DFT results

PBEsol on HSE06 geometries run on alpha-quartz SiO2, F_i–As_Si center, charge +1, spin 1/2, about C1 symmetry, nucleus: O with 2 Si at 1.60 to 1.62 Å, 4.06 Å from the atom with the most spin finished: isotropic hyperfine interaction with the oxygen-17 nucleus = -3.01 MHz, anisotropic ¹⁷O hyperfine coupling constant b (A∥ = a + 2b) = -6.28 MHz, ¹⁷O quadrupolar coupling constant C_Q = -4.83 MHz, spin density integrated over the atom's Voronoi cell = 0.037 electrons
detailed balance with unit sticking on optB88-vdW//rev-vdW-DF2 run on Ru(C2H5)Cp(CO)2 adsorbed on Ru(10-11) (remark: the same calculation in rev-vdW-DF2 missed its lab check on binding energies; some starts fell apart, so it may be short-lived) finished: log₁₀ of the desorption rate coefficient in s⁻¹ at 200 °C = -13.9, log₁₀ of the desorption rate coefficient in s⁻¹ at 300 °C = -8.0, log₁₀ of the desorption rate coefficient in s⁻¹ at 400 °C = -3.9
DFT (PBEsol) run on rutile TiO2 with 1 Mg for Ti and 2 F for O in 16 formula units, lowest arrangement found, stress-free, space group Cm (remark: not checked against measurements) finished: minimum Γ-point optical phonon wavenumber (48-atom cell, without LO/TO splitting) = 37 1/cm, maximum optical phonon frequency at Γ (48-atom cell, LO–TO splitting neglected) = 809 1/cm
DFT (PBEsol) run on rutile TiO2 with 1 La_Ti and 1 Li_i per 8-f.u. cell, most stable of the configurations tested, unstressed P1 structure, axes as in ideal rutile with a ≤ b (remark: the same calculation in PBEsol on the r2SCAN+rVV10 structure missed its lab check; the rutile cell is partly reconstructed) finished: clamped-ion permittivity ε_∞,a = 5.19, ε_∞ (E ∥ b) = 5.29, cc component of the high-frequency dielectric tensor ε_∞ = 6.34
transition-state theory on optB88-vdW//r2SCAN+rVV10 run on amorphous HfO2 with 6.7 OH per nm², reaction O-H* + Hf(MeCp)2Me(OMe) → O-Hf(MeCp)2Me* + MeOH (Hf(MeCp)2Me(OMe) = methoxo(methyl)bis(methylcyclopentadienyl)hafnium) at a full inhibitor layer of (dimethylamino)trimethylsilane (bound by SiMe3(NMe2) + H* → SiC3H9* + C2H7N; 2.5 per nm²), less one molecule per cell,, 1.19 nm² cell, gas at 10 Pa (remark: not checked against measurements; one patch of a glass that a learned potential made; with estimated vibrations) finished: log10 of the rate constant from the adsorbed state in s⁻¹ at 250 °C = -5.9
ωB97M-V//r2SCAN+rVV10 run on a-Si3N4 slab terminated by NH2 (4.3 nm⁻²) and NH (4.3 nm⁻²), reaction N-H* + Hf(OiPr)4 → N-Hf(OiPr)3* + iPrOH (Hf(OiPr)4 = tetraisopropoxohafnium) at a full inhibitor layer of acetylacetone (enol) (bound by Hacac + NH2* → C5H7O2* + NH3; 3.4 per nm²), surface cell area 1.16 nm² (remark: not checked against measurements; from a constrained structure, not a true saddle; its edge-sharing tetrahedra may be unusually reactive; one patch of a glass that a learned potential made; the slab has a lower form) finished: transition-state energy relative to the separated reactants = 3.88 eV, ΔE_TS, inhibited minus uninhibited surface, each at its best site = 5.10 eV
PBEsol ΔSCF on r2SCAN+rVV10 geometries run on amorphous Al2O3 with 7.2 OH groups/nm², C atom (in C6H19AlN3; bonded to 3 H and N; C-N 1.48 Å; one of 2 alike) of reacted Al(NMe2)3 (turned into C6H19AlN3 (with H from the slab, on Al and O)), surface concentration Γ = 0.90 nm⁻² (remark: its lab check passed, but had no case like this; one small patch, and a learned potential made the glass; the surface is metastable, as it has a lower form; other products may be lower) finished: E_B(C 1s) (adsorbate-free surface E_vac = 0, calibrated to one experimental line) = 291.74 eV
LC-ωPBE-D3(BJ)/SMD//B3LYP-D4 with no outer waters run on aqueous conversion of [CeF2(H2O)6]⁺ (dodecahedral, doublet) to [CeF2(H2O)5]⁺ (pentagonal bipyramidal, doublet), reaction balanced with liquid water (remark: not checked against measurements) finished: ΔG°(25 °C) = -2.6 kJ mol⁻¹